Calculated properties

B33 TiNi (Cmcm), axes a < c < b
functional: r2SCAN + Boltzmann transport with electron-phonon scattering
remark: this method missed its lab check on Hall coefficients for a constant mean free path
low-field ordinary Hall constant at 295 K for a field applied along the a direction (positive if hole-like): -7.79 ×10⁻¹⁰ m³/C
ordinary Hall coefficient for B ∥ b and ω_cτ ≪ 1 at 295 K (R_H < 0 for electrons): 2.39 ×10⁻¹⁰ m³/C
normal Hall coefficient at 295 K in a weak magnetic field parallel to c (negative for n-type conduction): -4.42 ×10⁻¹⁰ m³/C
ordinary Hall coefficient R_0 in the weak-field limit at 295 K, averaged over directions (negative for electron-like carriers): -3.27 ×10⁻¹⁰ m³/C
phonon-limited Hall mobility at 295 K from direction-averaged transport coefficients: 13 cm2/V·s

KIn4 (I4/mmm), r2SCAN structure
functional: HSE06 + Boltzmann transport with a constant relaxation time
remark: the same calculation in r2SCAN missed its lab check on Hall coefficients for a constant mean free path; the mean Hall coefficient's sign depends on the scattering that is assumed; so anisotropic that a polycrystal's value can lie far from the mean
low-field ordinary Hall constant at 295 K for a field applied along the a direction (positive if hole-like): -2.01 ×10⁻¹⁰ m³/C
normal Hall coefficient at 295 K in a weak magnetic field parallel to c (negative for n-type conduction): 1.88 ×10⁻¹⁰ m³/C
ordinary Hall coefficient R_0 in the weak-field limit at 295 K, averaged over directions (negative for electron-like carriers): -0.714 ×10⁻¹⁰ m³/C

β-Pd3Mg (Pm-3m, cubic), geometry optimized at the r²SCAN level
functional: r2SCAN + spin-orbit coupling + Boltzmann transport with a constant relaxation time
remark: the same calculation in r2SCAN missed its lab check on Hall coefficients for a constant mean free path
ordinary low-field Hall coefficient R_H at 295 K (negative for electrons): -1.61 ×10⁻¹⁰ m³/C

CsCl-type RuTi
functional: r2SCAN + Boltzmann transport with electron-phonon scattering
remark: this method missed its lab check on Hall coefficients for a constant mean free path
ordinary low-field Hall coefficient R_H at 295 K (negative for electrons): 9.32 ×10⁻¹⁰ m³/C
phonon-limited Hall mobility μ_H at 295 K: 180 cm2/V·s

AlMgSi (Pnma, orthorhombic), r2SCAN-optimized geometry with lattice parameters b < a < c
functional: r2SCAN + Boltzmann transport with a constant mean free path
remark: this method missed its lab check; a component's sign depends on the scattering that is assumed; so anisotropic that a polycrystal's value can lie far from the mean
low-field ordinary Hall constant at 295 K for a field applied along the a direction (positive if hole-like): -0.368 ×10⁻¹⁰ m³/C
ordinary Hall coefficient for B ∥ b and ω_cτ ≪ 1 at 295 K (R_H < 0 for electrons): -2.09 ×10⁻¹⁰ m³/C
normal Hall coefficient at 295 K in a weak magnetic field parallel to c (negative for n-type conduction): -1.69 ×10⁻¹⁰ m³/C
ordinary Hall coefficient R_0 in the weak-field limit at 295 K, averaged over directions (negative for electron-like carriers): -1.38 ×10⁻¹⁰ m³/C

NiScP (Pnma, orthorhombic), r2SCAN-optimized geometry with lattice parameters b < a < c
functional: PBEsol + Boltzmann transport with a constant mean free path
remark: the same calculation in r2SCAN missed its lab check; its Fermi surface is small, so slight doping could change this greatly; the mean Hall coefficient's sign depends on the scattering that is assumed; so anisotropic that a polycrystal's value can lie far from the mean
low-field ordinary Hall constant at 295 K for a field applied along the a direction (positive if hole-like): -273 ×10⁻¹⁰ m³/C
ordinary Hall coefficient for B ∥ b and ω_cτ ≪ 1 at 295 K (R_H < 0 for electrons): -0.051 ×10⁻¹⁰ m³/C
normal Hall coefficient at 295 K in a weak magnetic field parallel to c (negative for n-type conduction): 154 ×10⁻¹⁰ m³/C
ordinary Hall coefficient R_0 in the weak-field limit at 295 K, averaged over directions (negative for electron-like carriers): -39.7 ×10⁻¹⁰ m³/C

CaRh2P2 (I4/mmm), r2SCAN structure
functional: PBEsol + Boltzmann transport with a constant relaxation time
remark: the same calculation in r2SCAN missed its lab check on Hall coefficients for a constant mean free path; so anisotropic that a polycrystal's value can lie far from the mean
low-field ordinary Hall constant at 295 K for a field applied along the a direction (positive if hole-like): 0.605 ×10⁻¹⁰ m³/C
normal Hall coefficient at 295 K in a weak magnetic field parallel to c (negative for n-type conduction): 4.27 ×10⁻¹⁰ m³/C
ordinary Hall coefficient R_0 in the weak-field limit at 295 K, averaged over directions (negative for electron-like carriers): 1.83 ×10⁻¹⁰ m³/C

Ru2BaGe2 (Fddd, orthorhombic), r2SCAN-optimized geometry with lattice parameters a < b < c
functional: LAK + Boltzmann transport with a constant relaxation time
remark: the same calculation in r2SCAN missed its lab check on Hall coefficients for a constant mean free path; the mean Hall coefficient's sign depends on the scattering that is assumed; so anisotropic that a polycrystal's value can lie far from the mean
low-field ordinary Hall constant at 295 K for a field applied along the a direction (positive if hole-like): 16.0 ×10⁻¹⁰ m³/C
ordinary Hall coefficient for B ∥ b and ω_cτ ≪ 1 at 295 K (R_H < 0 for electrons): -5.98 ×10⁻¹⁰ m³/C
normal Hall coefficient at 295 K in a weak magnetic field parallel to c (negative for n-type conduction): -30.4 ×10⁻¹⁰ m³/C
ordinary Hall coefficient R_0 in the weak-field limit at 295 K, averaged over directions (negative for electron-like carriers): -6.77 ×10⁻¹⁰ m³/C